1. Mg2HgZn2Te5 in R3m: DFT-r2SCAN hole mass (harmonic mean over directions) 0.273 m_e
2. Ca$_{4}$SnAs$_{7}$ in Cm, #8: DFT-r2SCAN mean distance from Sn to its 12 nearest neighbours 3.300 Å, mean distance from As to its 12 nearest neighbours 3.288 Å